We ran r2SCAN ΔSCF on r2SCAN+rVV10 geometries on a surface O atom (bonded to 3 Hf, and to B of the adsorbate; 1.1 Å below the adsorbate-free surface's top heavy atom) beside intact adsorbed BH3 on hydroxylated monoclinic HfO2(-111) surface (2.3 terminal OH/nm², 2.3 bridging OH/nm²) (adsorbed at an areal density of 0.76/nm²) (remark: its lab check passed, but had no case like this) and found that its binding energy Eb of the oxygen 1s level with respect to the vacuum level of the surface without adsorbates (calibrated to one measured line) is 536.53 eV, its O 1s binding energy shift relative to the substrate peak is 1.32 eV, its initial-state component of the O 1s binding energy shift with respect to the substrate line is 0.87 eV and its final-state (screening) contribution to the O 1s binding energy shift from the substrate line is 0.45 eV.
We ran optB88-vdW//rev-vdW-DF2 on the reaction Ti(N(CH3)2)2Cl* → Ti(N(CH3)2)Cl* + N(CH3)2* on N/Ti-terminated TiN(100) (remark: this method puts whole depositions too far uphill) and found that its reaction energy relative to isolated adsorbed species, without coadsorbate interactions is 0.86 eV.
When SiMe3(NMe2) adsorbed on diamond(111), with one H on each top C atom (non-dissociative adsorption, θ = 1.14 nm⁻²) is calculated with rev-vdW-DF2//r2SCAN+rVV10 (remark: not checked against measurements), the adsorption energy, negative when adsorption is favourable is -0.45 eV.
When an O atom (bonded to 1 In and 3 Zn; 2.70 Å from the defect) at an O vacancy (charge 0; the missing O was bonded to 1 In and 3 Zn; nearest metals In at 2.1 Å, Zn at 2.2 Å, Zn at 2.5 Å, Zn at 2.7 Å and Zn at 3.1 Å) in amorphous oxide of In and Zn in the atomic ratio 1:5 is calculated with r²SCAN (remark: such values missed their lab check; a learned potential made the glass; it may ionize in a larger cell), the C_Q (e²qQ/h) of ¹⁷O is -1.86 MHz and the quadrupolar asymmetry is 0.60.
When the F-Mg pair (F_O–Mg_Ti) in rutile (O2Ti) (charge 0, spin 1/2, about C1 symmetry, nucleus: Ti with 5 O at 1.81 to 2.06 Å and 1 F at 2.09 Å, 2.06 Å from the atom with the most spin) is calculated with HSE (remark: this charge is never the stable one), the ⁴⁷Ti principal hyperfine coupling constant (smallest in magnitude) is 3.34 MHz, the intermediate-magnitude principal value of the ⁴⁷Ti hyperfine tensor is 3.85 MHz, the principal titanium-47 hyperfine parameter of greatest magnitude is 4.21 MHz and the core correction A1c to the isotropic ⁴⁷Ti HFCC is -1.15 MHz.
We ran binary-encounter-Bethe (BEB) theory on G0W0 levels//ωB97X-D3(BJ) on gaseous ZrBr3 (name: zirconium tribromide) (remark: not checked against measurements) and found that its peak electron-impact total ionization cross section (TICS) is 17.4 Å² and its electron energy at the ionization cross section maximum is 60 eV.
When a Cr dopant on a B site in zinc-blende BN (charge 0, spin 3/2, about C2v symmetry, nucleus: Cr with 4 N at 1.81 to 1.82 Å, part of the defect and with the most spin) is calculated with HSE (remark: not checked against measurements), the CQ(⁵³Cr) is 47.5 MHz and the η_EFG is 0.69.
We ran r2SCAN with HSE06 band edges on a Nb dopant on an In site in InN (μ_Nb = -2.58 eV and μ_In = 0 eV, referenced to the elements) (remark: an unsure finite-size correction; not checked against measurements) and found that its E_form at the VBM (q = +2) is -2.68 eV and its E_form (EF at midgap) is -2.00 eV.
We ran HSE06 on r2SCAN geometries on an H atom (neighbours Ga at 1.59 Å (which has 3 O), Zn at 1.80 Å (5 O); nearest O at 2.50 and 2.60 Å) at interstitial H (charge -1; as H on metal; nearest metals Ga at 1.6 Å, Zn at 1.8 Å, Ga at 2.8 Å, Ga at 2.9 Å and In at 3.1 Å) in amorphous In-Ga-Zn oxide (In:Ga:Zn = 1:4:1) (remark: such values missed their lab check, which had only other elements; a learned potential made the glass; usually not the lowest form at this charge; includes a lasting rearrangement of the glass) and found that its nuclear quadrupole coupling constant C_Q of ²H is 0.096 MHz and its quadrupolar asymmetry is 0.13.
When H out-diffusion at the Co/Si-terminated CoSi2(110) surface (weakest-bound of 8 H adatoms per supercell (9.9 atoms/nm²), from its preferred site 2.15 to 4.3 Å below the surface to its preferred subsurface site in the top 2.15 Å, others still adsorbed) is calculated with BEEF-vdW on rescaled rev-vdW-DF2 geometries (remark: not checked against measurements), the ZPE-uncorrected overall barrier is 0.21 eV.
We ran r²SCAN on an O atom (bonded to 2 Ga and 1 Zn; 2.88 Å from the defect) at an O vacancy (charge 0; the missing O was bonded to 1 Ga and 2 Zn; nearest metals Ga at 1.5 Å, Zn at 1.7 Å, Zn at 2.2 Å, Zn at 3.1 Å and Zn at 3.2 Å) in amorphous InGaZnO_x (In/Ga/Zn molar ratio 1/1/4) (remark: such values missed their lab check; a learned potential made the glass) and found that its C_Q (e²qQ/h) of ¹⁷O is 4.69 MHz and its quadrupolar asymmetry is 0.79.
We ran r2SCAN+rVV10 on a surface Si atom (bonded to 3 N, and to N of the adsorbate; 0.3 Å below the adsorbate-free surface's top heavy atom; one of 3 alike) beside intact adsorbed ZrCp(NMe2)3 on clean β-Si3N4(0001) surface (adsorbed at an areal density of 0.67/nm²) (remark: the surface is metastable, as it has a lower form; partly dissociated, with a bond stretched by over 18%) and found that its Si-N bond length (min) is 1.69 Å, its Si-N bond length (max) is 1.78 Å and its r(Si_surf–N_ads) is 1.78 Å.